Simulation summary

formula	space group	system	theory	remark	result
RuO(PO4)	C2/c	at 300 K	r2SCAN	-	phonon thermal conductivity in the a direction inside one 100 nm grain 8.2 W m-1 K-1; single-grain lattice thermal conductivity κl (b axis, 100 nm grain) 3.2 W m-1 K-1; lattice thermal conductivity κL of an individual 100 nm crystallite along the c axis 10 W m-1 K-1
rock-salt PbTe	-	temperature: 300 K	r2SCAN+rVV10	-	cubic anharmonicity of the forces at classical thermal amplitudes as a percentage of the harmonic term 27; percentage of the inverse lifetime of heat-carrying phonons due to four-phonon collisions 21; off-diagonal contribution to lattice thermal conductivity in percent 5
monoclinic Ta3Bi7O18	C2/m	hole carriers	r2SCAN + SOC	-	Seebeck coefficient α for a doping density of 1e+18/cm³ at 300 K 612 μV/K; Seebeck coefficient α for a doping density of 1e+19/cm³ at 300 K 414 μV/K; Seebeck coefficient α for a doping density of 1e+20/cm³ at 300 K 217 μV/K; Seebeck coefficient α for a doping density of 1e+21/cm³ at 300 K 39 μV/K
triclinic AgBSe2	P-1	electrons as charge carriers	r2SCAN + SOC	-	Seebeck coefficient α for a doping density of 1e+18/cm³ at 300 K -411 μV/K; Seebeck coefficient α for a doping density of 1e+19/cm³ at 300 K -221 μV/K; Seebeck coefficient α for a doping density of 1e+20/cm³ at 300 K -82 μV/K; Seebeck coefficient α for a doping density of 1e+21/cm³ at 300 K -21 μV/K
monoclinic CaGeP2O8	C2/c	hole carriers	HSE06 + SOC	-	highest power factor normalised by the relaxation time at 300 K 8.3 ×10¹⁰ W/(m K² s); highest power factor normalised by the relaxation time at 600 K 21 ×10¹⁰ W/(m K² s); highest power factor normalised by the relaxation time at 900 K 28 ×10¹⁰ W/(m K² s)
hexagonal In3AgRh2Y3	P-62m	-	r2SCAN	-	temperature coefficient of resistivity at 300 K 0.35 % per K; electrical resistivity at 77 K 6.7 micro-ohm cm; ρ_wire (8 nm, 300 K, best of three axes) 27 micro-ohm cm; electronic mean free path λ at T = 300 K weighted by contribution to the current 5.0 nm; Drude momentum relaxation time at 300 K 8.4 fs; electronic contribution to the thermal conductivity at 300 K (Wiedemann–Franz law) 22 W m-1 K-1
monoclinic Y2BaSi3O10	P21/m	hole carriers	HSE06 + SOC	The holes are so heavy that they may hop rather than move in bands, which the calculation assumes	Seebeck coefficient α for a doping density of 1e+18/cm³ at 600 K 783 μV/K; Seebeck coefficient α for a doping density of 1e+19/cm³ at 600 K 585 μV/K; Seebeck coefficient α for a doping density of 1e+20/cm³ at 600 K 386 μV/K; Seebeck coefficient α for a doping density of 1e+21/cm³ at 600 K 189 μV/K
monoclinic Be2Si2As3P	C2	-	r2SCAN	signs depend on the cell's orientation	SHG tensor component d16 20.7 pm/V; SHG tensor component d14 -17.0 pm/V; SHG tensor component d23 -16.2 pm/V; SHG tensor component d22 2.78 pm/V